Simulation summary

According to MS2, δ′-Al3Li (Pm-3m, No. 221) has a formation energy of -0.10 eV per atom.